Calculated properties

We ran rev-vdW-DF2 on the reaction SiBr2I* → SiBr2* + I* on Si-terminated Mo5Si3(110) (remark: further bonds break past the saddle) and found that its Si-I separation at the saddle point for the dissociating bond is 3.19 Å, its ν‡ (magnitude of the imaginary frequency, fixed slab) is 51 cm⁻¹, its q_Bader(ads) at the TS is -0.71 e and its ZPE correction to E_a,fwd is -0.01 eV.